Simulation summary

Task: estimate the r2SCAN meta-GGA result for Ho6Co2Ga (Immm).
Answer: dNN(Co–Co) 2.18 Å, Ho–Co nearest-neighbor distance 2.74 Å and Ho–Ga nearest-neighbor distance 2.96 Å

Task: estimate the r2SCAN meta-GGA result for YMgPt4Si2 (Amm2).
Answer: Pt–Si nearest-neighbor distance 2.42 Å, Mg–Si nearest-neighbor distance 2.79 Å and Y–Si nearest-neighbor distance 2.86 Å

Q: What does r2SCAN+rVV10 give for KPbAcCl6 (P4_2nm)?
A: The Ac–Cl nearest-neighbor distance is 2.88 Å, the Pb–Cl nearest-neighbor distance is 2.88 Å and the K–Cl nearest-neighbor distance is 3.01 Å.

Task: estimate the r2SCAN meta-GGA result for Nb2Rh3Zn (P4/mmm).
Answer: Rh–Zn nearest-neighbor distance 2.61 Å and Nb–Rh nearest-neighbor distance 2.73 Å